HSEsol predicts that MoRu3Al2 in P4/mmm has a calculated band gap Eg of 0.00 eV.

HSE06 hybrid DFT predicts that CMgN2 in I-42d has a calculated band gap Eg of 5.43 eV.